Calculated properties

When the reaction C4H9S* → C4H8 + S* + H* at a full inhibitor layer of butanethiol (bound by BuSH + NH2* → C4H9S* + NH3; 3.8 per nm²) on amine-functionalized monoclinic HfO2(001) bearing 3.8 bridging NH2 and 3.8 bridging OH groups per square nanometer (1.06 nm² surface unit cell) is calculated with transition-state theory on rev-vdW-DF2//r²SCAN+rVV10 (remark: r2SCAN+rVV10 missed its lab check on layers' densities and losses; a higher saddle may lie on the way; other bonds change too; the slab has a lower form; with estimated vibrations), the 250 °C rate constant in the forward direction, as log10(k/s⁻¹) is -12.7.